Simulation summary

Task: estimate the DFT (r2SCAN) result for Y2Ni4RhSi3 (space group P-4m2).
Answer: states at the Fermi level per eV per atom of its element (Y 4d) 0.60, states at the Fermi level per eV per atom of its element (Ni 3d) 0.76, states at the Fermi level per eV per atom of its element (Rh 4d) 1.24 and states at the Fermi level per eV per atom of its element (Si 3p) 0.46

Task: estimate the DFT (r2SCAN) result for La2PdGa2 (space group C2/m).
Answer: states at the Fermi level per eV per atom of its element (La 5d) 0.48, states at the Fermi level per eV per atom of its element (La 4f) 0.061, states at the Fermi level per eV per atom of its element (Pd 4d) 0.089, states at the Fermi level per eV per atom of its element (Ga 4s) 0.016 and states at the Fermi level per eV per atom of its element (Ga 4p) 0.20

Q: What does DFT (r2SCAN) give for Ir9In5B4 (space group P-62m, No. 189)?
A: The states at the Fermi level per eV per atom of its element (Ir 5d) is 0.45, the states at the Fermi level per eV per atom of its element (In 5s) is 0.062, the states at the Fermi level per eV per atom of its element (In 5p) is 0.17 and the states at the Fermi level per eV per atom of its element (B 2p) is 0.095.

Q: What does r2SCAN+rVV10 give for K2Sc2Sb2S (space group I4/mmm, No. 139)?
A: The states at the Fermi level per eV per atom of its element (Sc 3d) is 0.14, the states at the Fermi level per eV per atom of its element (Sb 5s) is 0.006, the states at the Fermi level per eV per atom of its element (Sb 5p) is 0.41 and the states at the Fermi level per eV per atom of its element (S 3p) is 0.056.

Task: estimate the DFT (r2SCAN) result for Zr4Rh3Ir (space group I4/mmm, No. 139).
Answer: states at the Fermi level per eV per atom of its element (Zr 4d) 0.81, states at the Fermi level per eV per atom of its element (Rh 4d) 0.66 and states at the Fermi level per eV per atom of its element (Ir 5d) 0.52

Q: What does DFT (r2SCAN) give for Sr2ZnGa4Ge3 (space group P-4m2)?
A: The states at the Fermi level per eV per atom of its element (Sr 4d) is 0.18, the states at the Fermi level per eV per atom of its element (Zn 3d) is 0.008, the states at the Fermi level per eV per atom of its element (Ga 4s) is 0.075, the states at the Fermi level per eV per atom of its element (Ga 4p) is 0.21, the states at the Fermi level per eV per atom of its element (Ge 4s) is 0.051 and the states at the Fermi level per eV per atom of its element (Ge 4p) is 0.14.

Q: What does DFT (r2SCAN) give for La2Rh3GaGe4 (space group P-4m2, No. 115)?
A: The states at the Fermi level per eV per atom of its element (Ge 4p) is 0.37.

Task: estimate the DFT (r2SCAN) result for YIrSi2 (space group Cmcm, No. 63).
Answer: states at the Fermi level per eV per atom of its element (Y 4d) 0.55, states at the Fermi level per eV per atom of its element (Ir 5d) 0.31 and states at the Fermi level per eV per atom of its element (Si 3p) 0.25

Task: estimate the DFT (r2SCAN) result for AgCuGeF6 (space group P-31c).
Answer: states at the Fermi level per eV per atom of its element (Ag 4d) 0.001, states at the Fermi level per eV per atom of its element (Cu 3d) 0.82, states at the Fermi level per eV per atom of its element (Ge 4s) 0.00, states at the Fermi level per eV per atom of its element (Ge 4p) 0.002 and states at the Fermi level per eV per atom of its element (F 2p) 0.007

Q: What does DFT (r2SCAN) give for SrIr2Ga2 (space group P4/nmm)?
A: The states at the Fermi level per eV per atom of its element (Sr 4d) is 0.19, the states at the Fermi level per eV per atom of its element (Ir 5d) is 0.36, the states at the Fermi level per eV per atom of its element (Ga 4s) is 0.049 and the states at the Fermi level per eV per atom of its element (Ga 4p) is 0.28.

Q: What does DFT (r2SCAN) give for Cu6Zn5Ge (space group P2/m)?
A: The states at the Fermi level per eV per atom of its element (Cu 3d) is 0.074, the states at the Fermi level per eV per atom of its element (Zn 3d) is 0.007, the states at the Fermi level per eV per atom of its element (Ge 4s) is 0.075 and the states at the Fermi level per eV per atom of its element (Ge 4p) is 0.33.

Q: What does DFT (r2SCAN) give for La2YRh4Sn3 (space group P-4m2, No. 115)?
A: The states at the Fermi level per eV per atom of its element (La 5d) is 0.76, the states at the Fermi level per eV per atom of its element (La 4f) is 0.085, the states at the Fermi level per eV per atom of its element (Y 4d) is 0.62, the states at the Fermi level per eV per atom of its element (Rh 4d) is 0.45, the states at the Fermi level per eV per atom of its element (Sn 5s) is 0.033 and the states at the Fermi level per eV per atom of its element (Sn 5p) is 0.43.

Q: What does DFT (r2SCAN) give for V2MnNi9 (space group P4/mmm, No. 123)?
A: The states at the Fermi level per eV per atom of its element (V 3d) is 0.95, the states at the Fermi level per eV per atom of its element (Mn 3d) is 0.064 and the states at the Fermi level per eV per atom of its element (Ni 3d) is 0.21.

Q: What does DFT (r2SCAN) give for Zr10WSb5 (space group I422, No. 97)?
A: The states at the Fermi level per eV per atom of its element (Zr 4d) is 0.97, the states at the Fermi level per eV per atom of its element (W 5d) is 0.87, the states at the Fermi level per eV per atom of its element (Sb 5s) is 0.014 and the states at the Fermi level per eV per atom of its element (Sb 5p) is 0.11.

Task: estimate the DFT (r2SCAN) result for V3Mo2Cr (space group Cmmm, No. 65).
Answer: states at the Fermi level per eV per atom of its element (V 3d) 0.75, states at the Fermi level per eV per atom of its element (Mo 4d) 0.53 and states at the Fermi level per eV per atom of its element (Cr 3d) 0.64

Q: What does DFT (r2SCAN) give for Ca2IrGa2 (space group C2/c)?
A: The states at the Fermi level per eV per atom of its element (Ca 3d) is 0.49, the states at the Fermi level per eV per atom of its element (Ir 5d) is 0.48, the states at the Fermi level per eV per atom of its element (Ga 4s) is 0.036 and the states at the Fermi level per eV per atom of its element (Ga 4p) is 0.60.

Task: estimate the DFT (r2SCAN) result for Zr2PtAl3 (space group R-3m, No. 166).
Answer: states at the Fermi level per eV per atom of its element (Zr 4d) 0.57, states at the Fermi level per eV per atom of its element (Pt 5d) 0.14 and states at the Fermi level per eV per atom of its element (Al 3p) 0.10

Q: What does DFT (r2SCAN) give for Zr4Bi2AsP (space group P-3m1, No. 164)?
A: The states at the Fermi level per eV per atom of its element (Zr 4d) is 0.49, the states at the Fermi level per eV per atom of its element (Bi 6s) is 0.006, the states at the Fermi level per eV per atom of its element (Bi 6p) is 0.049, the states at the Fermi level per eV per atom of its element (As 4s) is 0.00, the states at the Fermi level per eV per atom of its element (As 4p) is 0.022 and the states at the Fermi level per eV per atom of its element (P 3p) is 0.022.

Q: What does DFT (r2SCAN) give for W4BeB3 (space group Pmm2, No. 25)?
A: The states at the Fermi level per eV per atom of its element (W 5d) is 0.60 and the states at the Fermi level per eV per atom of its element (B 2p) is 0.094.

Q: What does r2SCAN+U+rVV10 give for AgMnI4 (space group I-4, No. 82)?
A: The states at the Fermi level per eV per atom of its element (Ag 4d) is 0.41, the states at the Fermi level per eV per atom of its element (Mn 3d) is 0.15 and the states at the Fermi level per eV per atom of its element (I 5p) is 0.87.

Q: What does DFT (r2SCAN) give for Ca3Ni3Zn (space group Cmcm, No. 63)?
A: The states at the Fermi level per eV per atom of its element (Ca 3d) is 0.28, the states at the Fermi level per eV per atom of its element (Ni 3d) is 0.50 and the states at the Fermi level per eV per atom of its element (Zn 3d) is 0.011.

Task: estimate the DFT (r2SCAN) result for Ag6ZnF12 (space group R-3, No. 148).
Answer: states at the Fermi level per eV per atom of its element (Ag 4d) 0.73, states at the Fermi level per eV per atom of its element (Zn 3d) 0.054 and states at the Fermi level per eV per atom of its element (F 2p) 0.18

Q: What does DFT (r2SCAN) give for Sr2Au15In2 (space group R-3m, No. 166)?
A: The states at the Fermi level per eV per atom of its element (Sr 4d) is 0.38, the states at the Fermi level per eV per atom of its element (Au 5d) is 0.11, the states at the Fermi level per eV per atom of its element (In 5s) is 0.072 and the states at the Fermi level per eV per atom of its element (In 5p) is 0.85.

Q: What does DFT (r2SCAN) give for ScHfMo4 (space group F-43m, No. 216)?
A: The states at the Fermi level per eV per atom of its element (Sc 3d) is 0.62, the states at the Fermi level per eV per atom of its element (Hf 5d) is 0.89 and the states at the Fermi level per eV per atom of its element (Mo 4d) is 0.55.

Q: What does DFT (r2SCAN) give for Ti8Au2C3N3 (space group P-3m1)?
A: The states at the Fermi level per eV per atom of its element (Ti 3d) is 0.35, the states at the Fermi level per eV per atom of its element (Au 5d) is 0.044, the states at the Fermi level per eV per atom of its element (C 2p) is 0.041 and the states at the Fermi level per eV per atom of its element (N 2p) is 0.045.

Q: What does DFT (r2SCAN) give for BaSrSn3 (space group Cmcm, No. 63)?
A: The states at the Fermi level per eV per atom of its element (Ba 5d) is 0.29, the states at the Fermi level per eV per atom of its element (Sr 4d) is 0.29, the states at the Fermi level per eV per atom of its element (Sn 5s) is 0.052 and the states at the Fermi level per eV per atom of its element (Sn 5p) is 0.30.

Q: What does DFT (r2SCAN) give for LaRhPt4 (space group Cmmm, No. 65)?
A: The states at the Fermi level per eV per atom of its element (La 5d) is 0.14, the states at the Fermi level per eV per atom of its element (La 4f) is 0.052, the states at the Fermi level per eV per atom of its element (Rh 4d) is 0.82 and the states at the Fermi level per eV per atom of its element (Pt 5d) is 0.45.

Q: What does DFT (r2SCAN) give for La5Ru2Ge (space group I4/mcm, No. 140)?
A: The states at the Fermi level per eV per atom of its element (La 5d) is 0.93, the states at the Fermi level per eV per atom of its element (La 4f) is 0.10, the states at the Fermi level per eV per atom of its element (Ru 4d) is 0.43, the states at the Fermi level per eV per atom of its element (Ge 4s) is 0.027 and the states at the Fermi level per eV per atom of its element (Ge 4p) is 0.26.

Q: What does DFT (r2SCAN) give for La2Zn6In (space group P-3m1, No. 164)?
A: The states at the Fermi level per eV per atom of its element (La 5d) is 1.32, the states at the Fermi level per eV per atom of its element (La 4f) is 0.11, the states at the Fermi level per eV per atom of its element (Zn 3d) is 0.009, the states at the Fermi level per eV per atom of its element (In 5s) is 0.038 and the states at the Fermi level per eV per atom of its element (In 5p) is 0.32.

Task: estimate the DFT (r2SCAN) result for MgIr3P2 (space group C2/m, No. 12).
Answer: states at the Fermi level per eV per atom of its element (Ir 5d) 0.29 and states at the Fermi level per eV per atom of its element (P 3p) 0.16

Task: estimate the DFT (r2SCAN) result for Zr2TiNi2Pd2As4 (space group Pm).
Answer: states at the Fermi level per eV per atom of its element (Zr 4d) 0.23, states at the Fermi level per eV per atom of its element (Ti 3d) 0.47, states at the Fermi level per eV per atom of its element (Ni 3d) 0.16, states at the Fermi level per eV per atom of its element (Pd 4d) 0.069, states at the Fermi level per eV per atom of its element (As 4s) 0.004 and states at the Fermi level per eV per atom of its element (As 4p) 0.063

Task: estimate the DFT (r2SCAN) result for Ba9Pt2Au4 (space group P-3c1, No. 165).
Answer: states at the Fermi level per eV per atom of its element (Ba 5d) 0.60, states at the Fermi level per eV per atom of its element (Pt 5d) 0.059 and states at the Fermi level per eV per atom of its element (Au 5d) 0.019